## Co2TaMg (Fm-3m)
MACE-MPA-0 (machine-learned potential) results
modulus of rigidity (Hill average): 73.79 GPa
Hill Young's modulus E_H: 193.9 GPa
elastic constant C11: 245.8 GPa
elastic constant C12: 138.0 GPa
elastic constant C44: 91.06 GPa
Poisson's ratio (Voigt–Reuss–Hill average): 0.314